Computed values

| crystal | case | theory | remark | quadrupole interaction constant C_Q of the ⁷¹Ga nucleus [MHz] | electric-field-gradient (EFG) asymmetry η |
|---|---|---|---|---|---|
| non-crystalline Ga-Zn oxide of metal composition Ga:Zn = 5:1 | Ga atom (bonded to 5 O; 2.63 Å from the defect) at interstitial H (charge +1; as a hydroxyl; nearest metals Ga at 2.3 Å, Zn at 2.3 Å, Ga at 2.6 Å, Ga at 2.7 Å and Ga at 2.8 Å) | r2SCAN | such values missed their lab check; a learned potential made the glass; includes a lasting rearrangement of the glass | -25.2 | 0.47 |